ordered Ba0.5Ca0.5 in Pmmn by r2SCAN meta-GGA → mean atomic volume 52.6 Å³ per atom
AlAg2Cu in I4/mmm by r2SCAN meta-GGA → wavenumber of the lowest-lying optical phonon at the Brillouin zone centre (negative if imaginary) 82.11 cm-1
NbAu3Se2Te2 in Cmm2 by r2SCAN meta-GGA → hole effective mass m_h* harmonically averaged over directions 0.331 m0, modulus of rigidity (Hill average) 17.80 GPa, aggregate Young's modulus Y (VRH) 45.24 GPa, Poisson's ratio (Hill) 0.271, aggregate compressional wave velocity V_P 2.697 km s⁻¹
Ag2Lu2Sr3O5Se2 in I4/mmm by r2SCAN meta-GGA → wavenumber of the lowest-lying optical phonon at the Brillouin zone centre (negative if imaginary) -87.57 cm-1, mean high-frequency relative permittivity 5.178, long-wavelength refractive index n_∞ averaged over polarisation directions 2.276
Bi2Sb2S3Se3 in R3m by r2SCAN+D3(BJ) (remark: doubtful) → hole effective mass m_h* harmonically averaged over directions 0.985 m0
ZnCo2ZrHf in C2 by HISS+SOC → DOS near E_F (about ±0.4 eV) 0.487 states/eV per atom
Hg3ZnSTe3 in R3m by Stillinger-Weber (force field) → bulk modulus 50 GPa
V4GePN2 in P-6m2 by r2SCAN meta-GGA → e-ph resistivity at 300 K (I ∥ ab) 38.99 uOhm cm, 300 K lattice-scattering resistivity along c 65.44 uOhm cm, e-ph coupling constant 0.756, electron mean free path (EMFP) at 300 K 2.439 nm
Zn4S2SeTe in I-42m by MACE-MPA-0 (machine-learned potential) → bulk modulus 57 GPa
IrAl5 in Pmmm, +2.4% biaxial strain in the (010) plane by r2SCAN meta-GGA → a 2.930 Å, b-axis lattice constant 3.709 Å, unit-cell edge length c 8.439 Å, crystallographic density D_x 5.923 g/cm3, mean NN distance 2.695 Å, d_min(Ir–first shell) 2.697 Å
SnZnNa2S4 in I-42m by GGA-PBEsol → elastic stiffness constant C13 29.48 GPa, elastic stiffness constant C33 68.67 GPa, elastic stiffness constant C44 2.81 GPa, Poisson's ratio (Hill) 0.408
Cd3MgSeTe3 in P3m1, under uniaxial strain of +1.5% in the [11-20] direction, other dimensions fixed by HSEsol → computed band gap 1.32 eV
Pt3PdCo4 in I4/mmm by GGA-PBEsol → bulk modulus 241 GPa
RuWVTa in P4mm by MACE-MPA-0 (machine-learned potential) (remark: without LO-TO splitting) → highest phonon wavenumber at q = 0 (without LO–TO splitting) 271 cm-1
Ga3AlPAs3 in Amm2, -0.75% biaxial strain in the (001) plane by r2SCAN meta-GGA → wavenumber of the lowest-lying optical phonon at the Brillouin zone centre (negative if imaginary) 64.14 cm-1
AlCo3Ti2 in P4/mmm by GGA-PBEsol → DOS near E_F (about ±0.2 eV) 0.731 states/eV per atom, electron spin polarization in an energy window around E_F 34.11 %, modulus of rigidity (Hill average) 80.17 GPa, aggregate Young's modulus Y (VRH) 209.5 GPa, elastic stiffness constant C11 259.9 GPa, elastic stiffness constant C12 140.2 GPa
Cd5LiPd2 in Cmmm by GGA-PBEsol (remark: without LO-TO splitting) → highest phonon wavenumber at q = 0 (without LO–TO splitting) 344 cm-1
TiTeSe2S2 in P-1, biaxial ε_∥ = +3.6%, (100) plane by HSE03 → computed band gap 0.62 eV
ordered Si0.3Ge0.7 in R3m, biaxial ε_∥ = -2%, (0001) plane by r2SCAN+SOC → mean atomic volume 21.2 Å³ per atom
TiZr2Zn3N6 in C2/m by HSE06 hybrid DFT → mean atomic volume 10.8 Å³ per atom
Ag2SiS3 in Cc, at 4 GPa by GGA-PBEsol → longest S–X distance (X = first-shell neighbor) 2.493 Å, relative volume change -5.828 %
TiIrCoAl in F-43m by DFT-LDA → mean atomic volume 12.8 Å³ per atom
PbGeO4 in I-4m2 by GGA-PBEsol → DOS near E_F (about ±0.2 eV) 0.114 states/eV per atom, modulus of rigidity (Hill average) 35.70 GPa, aggregate Young's modulus Y (VRH) 98.41 GPa, elastic stiffness constant C11 197.0 GPa, elastic stiffness constant C12 81.15 GPa, elastic stiffness constant C13 116.2 GPa
inverse Heusler Mn2FeAl in F-43m, on the lattice of Mn2FeGa by HSE12 (remark: doubtful) → wavenumber of the lowest-lying optical phonon at the Brillouin zone centre (negative if imaginary) 162.5 cm-1
Ge3C in R-3m, (0001) biaxial strain, ε_∥ = +2.4%, ε_⊥ = 0 by HSE06 hybrid DFT → computed band gap 0.00 eV
NbTiLa2Ge2 in P-4m2 by HSE06 hybrid DFT → formation energy -0.68 eV/atom
AlLuLa2S6 in R3 by GGA-PBEsol → wavenumber of the lowest-lying optical phonon at the Brillouin zone centre (negative if imaginary) 70.64 cm-1, mean high-frequency relative permittivity 7.568, long-wavelength refractive index n_∞ averaged over polarisation directions 2.751, birefringence n_∥ − n_⊥ relative to the optic axis -0.062
SnHf2N in P6_3/mmc, constrained to the Ti2SnN lattice by r2SCAN meta-GGA → e-ph resistivity at 300 K (I ∥ ab) 9.008 uOhm cm, 300 K lattice-scattering resistivity along c 25.58 uOhm cm, e-ph coupling constant 0.403, electron mean free path (EMFP) at 300 K 9.627 nm
Ga3In3Co4Mn2 in I4/mmm by r2SCAN meta-GGA (remark: doubtful) → formation energy 0.04 eV/atom
CoMo2B2 in Immm by HISS → computed band gap 0.00 eV
InBa2O3Br in P4/nmm, (001) biaxial strain, ε_∥ = +2%, ε_⊥ = 0 by r2SCAN+D3(BJ) → total energy per atom referenced to zero strain 9.052 meV per atom, average in-plane stress (σ_xx + σ_yy)/2 (tensile > 0) 3.455 GPa
Sc4As3S in Cmmm by AM05+SOC → computed band gap 0.00 eV